Simulation summary

Task: estimate the PBEsol ΔSCF on r2SCAN+rVV10 geometries result for an F atom (bonded to C; F-C 1.37 Å) of intact adsorbed hexafluorobutadiene on bare, unpassivated (100) MgO (adsorbed at a surface density of 0.71 × 10¹⁴ per cm²) (remark: not checked against measurements; at best metastable, as a reacted form is lower).
Answer: F 1s XPS chemical shift with respect to the F atom of gas-phase C4F6 that is bound to C and lies 1.35 Å from its non-hydrogen neighbour -2.78 eV

Task: estimate the rev-vdW-DF2 result for In-substituted TiSi(210) (one Si replaced in the terminating Si/Ti plane) (axes labelled so that b < c < a).
Answer: perpendicular height of indium measured from the outermost atoms of the clean surface 0.49 Å, distance of In from the ideal lattice position 0.49 Å, In–Si nearest-neighbour distance 2.63 Å, In–Ti nearest-neighbour distance 2.75 Å, Bader charge of the indium atom -0.61 e and maximum relaxation distance of any host atom 0.15 Å

Q: What does hybrid DFT (HSE06) give for missing oxygen atom in amorphous In-Ga-Zn oxide with In, Ga and Zn in the atomic ratio 2:1:2 (remark: a learned potential made the glass; not checked against measurements; the RPA puts such levels lower in energy)?
A: The σ over samples of E(+2/0), each charge state at its most stable site is 0.17 eV.

Q: What does HISS + one-dimensional multiphonon theory with HSE06 coupling give for the Ca_Al–V_N complex in w-aluminum nitride (overall spin moment 0 μB when the defect charge is +2, 1 μB when it is +1) (remark: such values missed their lab check badly, and real capture can be far faster)?
A: The direct non-radiative multiphonon capture cross-section for holes at 300 K, defect initially in charge state +1 is 3.4e-20 cm².

Task: estimate the DFT (r2SCAN) result for (111) cleavage with Hf replacing Co atoms at the fracture plane in CoSi2 (cobalt disilicide) in Fm-3m, #225 (fluorite-type, areal density 2.05 nm⁻² of Hf (1 in 4 primitive cells of the plane), charge-neutral, split between layers 1.53 Å apart, Si termination on both halves, Hf incorporated in the uncleaved crystal).
Answer: net Bader charge of hafnium 1.29 e, minimum Hf-Si distance 2.564 Å and expansion perpendicular to the sheet 0.18 Å

Task: estimate the HSE06 on r2SCAN geometries result for an O atom (bonded to 2 In and 1 Ga at 1.81 to 2.13 Å) in a-In–Ga–Zn–O with cation ratio In:Ga:Zn = 3:2:1 (defect-free quenched configuration #4) (remark: such values missed their lab check; a learned potential made the glass).
Answer: C_Q (e²qQ/h) of ¹⁷O 5.65 MHz

Task: estimate the ωB97M-V/C-PCM//B3LYP-D4 result for the aqueous cleavage of the Ti-N bond of TiF3-NHTi(OH)3 (a cluster model of the oxidised surface of a nitride of Ti) by HF2⁻ (3 further explicit waters, etchant at 1 mol/L, a path on which the metal first binds the new group) (remark: this method missed its lab check; the metal has fewer neighbors than in many solids, so may react far more easily than its film; the metal may hold too few waters; ωB97M-V's barriers on metals are below measured ones; forms with a further bridge, which can be much lower, were left out).
Answer: largest free energy barrier at 25 °C measured from the reactants or any preceding minimum 49.2 kJ mol⁻¹ and log10 of the pseudo-first-order Eyring rate constant per bond in s⁻¹ at 25 °C and 1 mol/L etchant 4.2

Task: estimate the r2SCAN on HSE06 geometries result for Sc_Si in sinoite (disilicon dinitride oxide) (charge +1, spin 1, about C1 symmetry, nucleus: Si with 1 O at 1.61 Å and 3 N at 1.71 to 1.76 Å, 1.76 Å from the atom with the most spin) (remark: the isotropic part lacks core polarization).
Answer: ²⁹Si isotropic hyperfine coupling constant 11.4 MHz and ²⁹Si anisotropic hyperfine parameter b (with A∥ = a + 2b) -0.15 MHz